DFT results

Crystal; System; Method; Remark; Initial-state O 1s core-level binding energy shift relative to the O average in the defect-free film [eV]; Initial-state ΔBE(O 1s) vs. the same atom without the defect [eV]
amorphous In-Ga-Zn oxide (In:Ga:Zn = 3:2:1); "O atom (neighbours Ga at 1.79 Å (which has 4 O), Zn at 1.99 Å (5 O), In at 2.17 Å (6 O); 3.92 Å from the defect) at an O vacancy (charge 0; the missing O was bonded to 2 In, 1 Ga and 1 Zn; nearest metals In at 1.7 Å, Ga at 1.8 Å, Zn at 2.2 Å, In at 2.4 Å and In at 3.4 Å)"; DFT-r2SCAN; "not checked against measurements; a learned potential made the glass; with the core hole its sign may differ"; -0.39; -0.61